DFT results

scheelite-type RbTcO4 [I41/a], F_O center by the study of a defect in HSE06 (on r²SCAN's structures) -> deepest defect level from the nearest band edge (HSE06) 2.02 eV, dopant donor ionisation energy from the conduction-band edge calculated with HSE06 2.02 eV
BaZnTiSe4 [P4/nbm], Br_Se center by the study of a defect in HSE06 (on r²SCAN+rVV10's structures) -> deepest defect level from the nearest band edge (HSE06) 1.22 eV, dopant donor ionisation energy from the conduction-band edge calculated with HSE06 1.22 eV